Calculated properties

mBEEF predicts that TaZr3Se8 (space group R-3m, no. 166) has an electronic density of states near the Fermi level (within about 0.4 eV) of 0.310 states/eV per atom.
r2SCAN gives Be on the In site in InPd3 (space group Pm-3m, no. 221) (substitution level 1/8) an electronic density of states near the Fermi level (within about 0.4 eV) of 0.724 states/eV per atom.
SCAN+rVV10 predicts that a neutral missing Pd atom in PdCoO3 (space group R-3, no. 148) (40-atom supercell) has an electronic density of states near the Fermi level (within about 0.4 eV) of 0.520 states/eV per atom.
r2SCAN predicts that Pt on the Pd site in PdCaSi (space group P21/c, no. 14) (substitution level 1/8) has a unit-cell parameter a of 5.904 Å, a cell parameter along the b axis of 5.778 Å, a unit cell dimension c of 7.745 Å, an average bond length at the dopant site (3 nearest neighbors) of 2.405 Å and a change in average atomic volume of 0.157 %.
HSE06 gives ScYAsSb (space group R3m) an electronic density of states near the Fermi level (within about 0.4 eV) of 0.113 states/eV per atom.
HSE06 gives Li substituting for Ga (site 1 of 2) in BaSrGa2Al2 (space group P4mm) (1 in 8) a ΔE_sub of 1.4 eV.
r2SCAN+rVV10 predicts that a sheet of germanium(II) iodide (space group P-3m1, no. 164) (2 monolayers) has an electron affinity of 3.6 eV.
r2SCAN gives neutral interstitial O in ordered Si0.5Sn0.5 (space group Pmm2, no. 25) (24-atom supercell) a displacement d_max of the most displaced host atom of 0.439 Å.
r2SCAN gives Ti17PbO18 (space group R3m) an electronic density of states near the Fermi level (within about 0.4 eV) of 0.208 states/eV per atom.
r2SCAN+rVV10 predicts that As substituting for Pb in Ag5Pb2O6 (space group P-31m) (16.7% As) has an electronic density of states near the Fermi level (within about 0.4 eV) of 0.122 states/eV per atom.
PBEsol predicts that SnGe5 (space group P21/m, no. 11) has an electronic density of states near the Fermi level (within about 0.4 eV) of 0.069 states/eV per atom.
r2SCAN gives As on the Te site (site 2 of 7) in Zn3Hg2Cd2Te7 (space group Cm, no. 8) (substitution level 1/21) (remark: doubtful) a calculated largest eigenvalue gap in the neighborhood of the Fermi level of 0.437 eV.
PBEsol predicts that a neutral Rb vacancy in RbHS (space group R3m) (36-atom cell, from the pure elements) has an E_form of 3.6 eV.
HSE06+D3(BJ) gives Nb on the Ta site (next to 3 S and 3 Se) in Ta2Hf2SSe7 (space group P3m1, no. 156) (substitution level 1/6) (remark: doubtful: it includes the strain energy of another functional's geometry) a ΔE_sub of 0.0 eV.
When La2O3 (C-form, Ia-3) is measured, the optical gap is 5.6 eV (film, onset of strong absorption, UV absorption edge). r2SCAN+D3(BJ)-ATM+SOC gives an A-lanthanum sesquioxide(10-11) slab (slab thickness = 8.9 Å) a calculated min. direct gap of 1.742 eV.
HSE06 predicts that a (001) film of Cr2CoTe4 (approximately 12 Å thick, indexed in the ordered unit cell, with S on the outermost Te sites) has a calculated band gap E_g of 0.0 eV.
rVV10 predicts that a sheet of ordered HfS0.5Te1.5 (space group C2/m, no. 12) (3 monolayers) has an electron work function of 4.9 eV.
PET-OMat-S+D3(BJ) (machine-learned potential) predicts that a neutral missing K atom in MgKRbH4 (space group I4mm, no. 107) (supercell size: 63 atoms, reference: pure elements) has an E_form of 1.9 eV.
HSE06 predicts that a SnCuAg(110) slab (space group F-43m, no. 216) (slab thickness = 4.3 Å) has a calculated band gap E_g of 0.0 eV.
SCAN+rVV10 gives a ZnYMgCa(110) slab (space group P4mm, no. 99) (slab thickness = 12.6 Å) an electronic density of states near the Fermi level (within about 0.2 eV) of 0.922 states/eV per atom.
r2SCAN predicts that Sc10Ge3As3 (space group P-62m, no. 189) has a unit-cell parameter a of 7.935 Å and a unit cell dimension c of 5.814 Å.
PET-OMat-S (machine-learned potential) predicts that NiK2Cs2O4 (space group Cm, no. 8) has a G_H of 9.25 GPa, a modulus of elasticity (Hill average) of 24.18 GPa, a maximum zone-centre phonon frequency ω_max of the modelled cell of 559.7 cm^-1, a mixing energy relative to Cs4NiO4 and K4NiO4 in the C2/m structure of 23.37 meV per atom, a ν_VRH of 0.306 and a polycrystalline P-wave velocity of 2.969 km/s.
PBEsol predicts that a GaCoRuZr(110) slab (space group F-43m, no. 216) (slab thickness = 4.3 Å) has a surface energy per unit area of 2.0 J/m².
LDA predicts that a neutral missing Ga atom (site 1 of 3) in Al4Ga3P6As (space group Cm, no. 8) (28-atom supercell) (remark: doubtful: the moment doesn't fit the electron count, so bands are partly filled on this k-mesh) has a calculated largest eigenvalue gap in the neighborhood of the Fermi level of 1.135 eV and a calculated E_LUMO − E_HOMO of 0.000 eV.